We ran DFT (r2SCAN) on Ca2Ru7O18 (P-1, triclinic) and found that its ΔEf is -1.5 eV per atom. When orthorhombic GeS2 (Fdd2) is calculated with r2SCAN+rVV10, the specific heat at constant volume at 298 K is 0.478 J g⁻¹ K⁻¹. When Ta4BTe8 (Pbam, orthorhombic) is calculated with r2SCAN+rVV10, the single-axis rms displacement u_rms (Ta, 298 K) is 0.074 Å, the single-axis rms displacement u_rms (B, 298 K) is 0.079 Å and the single-axis rms displacement u_rms (Te, 298 K) is 0.094 Å. We ran DFT (r2SCAN) on RbPd2O3 (R-3m) (at 300 K) and found that its cubic force at classical thermal amplitudes (% of harmonic) is 16, its percentage contribution of four-phonon processes to the scattering of heat-carrying phonons is 9 and its tunnelling contribution as a percentage of thermal conductivity is 4. We ran DFT (r2SCAN) on Zr2CS MAX phase and found that its mean force-constant self-term for Zr is 231 N/m, its mean force-constant self-term for C is 201 N/m and its mean force-constant self-term for S is 159 N/m. When mobile holes (h⁺) in ordered Ba0.5Ca0.5CO3 (P21/m, monoclinic) is calculated with r2SCAN+SOC, the max. power factor/τ (T = 300 K) is 7.5 ×10¹⁰ W/(m K² s), the max. power factor/τ (T = 600 K) is 16 ×10¹⁰ W/(m K² s) and the max. power factor/τ (T = 900 K) is 23 ×10¹⁰ W/(m K² s). When mobile holes (h⁺) in La4Ti3O12 (R-3, rhombohedral) is calculated with r2SCAN+SOC, the Seebeck coefficient (1e+18 cm⁻³ doping, 300 K) is 696 μV/K, the Seebeck coefficient (1e+19 cm⁻³ doping, 300 K) is 499 μV/K, the Seebeck coefficient (1e+20 cm⁻³ doping, 300 K) is 308 μV/K and the Seebeck coefficient (1e+21 cm⁻³ doping, 300 K) is 141 μV/K. We ran DFT (r2SCAN) on CuAl5Se8 (C2, monoclinic) (remark: signs depend on the cell's orientation) and found that its piezoelectric stress constant (e34) is -0.07 C/m² and its piezoelectric stress constant (e36) is 0.01 C/m². When ordered Cd0.5Zn0.5Te0.75Se0.25 (C2, monoclinic) (at 300 K) is calculated with r2SCAN+rVV10, the median mean free path (MFP) of heat-conducting phonons is 110 nm, the median group velocity of heat-carrying phonons is 1.9 km s⁻¹ and the median phonon lifetime (heat-carrying modes) is 59 ps. We ran r2SCAN+U on Cs2RbMn2F7 (I4/mmm, tetragonal) (at 300 K) and found that its median mean free path (MFP) of heat-conducting phonons is 11 nm, its median group velocity of heat-carrying phonons is 2.0 km s⁻¹ and its median phonon lifetime (heat-carrying modes) is 5.7 ps. We ran r2SCAN+SOC on electrons in YAgW2O8 (C2/m) and found that its Seebeck coefficient (1e+18 cm⁻³ doping, 900 K) is -789 μV/K, its Seebeck coefficient (1e+19 cm⁻³ doping, 900 K) is -591 μV/K, its Seebeck coefficient (1e+20 cm⁻³ doping, 900 K) is -392 μV/K and its Seebeck coefficient (1e+21 cm⁻³ doping, 900 K) is -192 μV/K. When BaZrN2 (P4/nmm) (at 600 K) is calculated with DFT (r2SCAN), the phonon thermal conductivity in the a direction inside one 100 nm grain is 2.6 W/(m·K), the lattice thermal conductivity along the b axis within a single 100 nm grain is 2.6 W/(m·K) and the κL ∥ c (within one 100 nm grain) is 1.5 W/(m·K).